First-principles data

tetragonal Zn$_2$SeS (P$\bar{4}$m2, tetragonal) by DD-RSH-CAM => computed minimum direct energy gap 3.324 eV